First-principles data

Within harmonic transition-state theory on optB88-vdW//rev-vdW-DF2, the reaction TiF4* → TiF3* + F* on Al-terminated γ-TiAl(110) precovered with 8.8 CH3 per nm² (1.37 nm² cell) (remark: the same calculation in rev-vdW-DF2 missed its lab check on clean surfaces' barriers; the surface itself rearranges; the layer rearranges into a higher form than its reference, and a lower one may exist; the layer has a lower arrangement that the search missed; the barrier may be too high, as the path starts above the reactants' lowest state; the search may have missed a lower arrangement of the layer; may include a further rebuilding of the surface; the layer is metastable; may be too fast, as any rise to the separated fragments isn't counted) is found to have a log10 of the forward rate constant in s⁻¹ at 200 °C of -3.2, a log10 of the forward rate constant in s⁻¹ at 300 °C of -0.3 and a log10 of the forward rate constant in s⁻¹ at 400 °C of 1.6.

Within DFT-r2SCAN, interstitial N in HfSiO4 (I41/amd) (in the lowest form on its migration path) (remark: not checked against measurements) is found to have a lowest of the three principal elastic dipole components, charge +3, Fermi level pinned to the VBM (positive = lattice dilation) of 1.8 eV, a second-largest principal value of the elastic dipole tensor Pij at q = +3 with the Fermi level at the valence band edge (positive sign for expansion) of 14.3 eV and a highest elastic dipole principal value for the defect with charge +3, Fermi level at the top of the valence band (expansion positive) of 20.4 eV.

An O atom (bonded to 3 In at 2.03 to 2.17 Å) in non-crystalline In–Ga–Zn oxide with [In]:[Ga]:[Zn] = 10:1:1 (defect-free, quenched sample 7) was studied in r2SCAN with semicore states (remark: such values missed their lab check; a learned potential made the glass), where its ¹⁷O NMR quadrupolar coupling parameter C_Q equals 4.08 MHz.

Within RPBE, S diffusion along the Σ13 (320)[001] symmetric tilt grain boundary in fcc Cu (remark: the same calculation in r2SCAN missed its lab check; may depend on the cell's width) is found to have an Em(S_i) along [001], interstitial or interstitialcy of 0.81 eV and an Em(S_i) along [2-30], interstitial or interstitialcy of 1.12 eV.